vdW-DF run on monoclinic Ge2O6Sn in C2 (remark: doubtful) finished: orientationally averaged effective hole mass (harmonic average) = 5.491 mₑ
DFT (PBEsol) run on cubic ordered Mg2Sn0.5Si0.5O4 in F-43m (remark: doubtful) finished: orientationally averaged effective hole mass (harmonic average) = 3.605 mₑ
PBE+D3(BJ) run on monoclinic ordered W0.25Mo0.75S2 in Cm finished: orientationally averaged effective hole mass (harmonic average) = 0.670 mₑ
r²SCAN+D3(BJ) run on rhombohedral ordered Na0.5Li0.5Ta0.75Nb0.25O3 in R3 finished: orientationally averaged effective hole mass (harmonic average) = 2.572 mₑ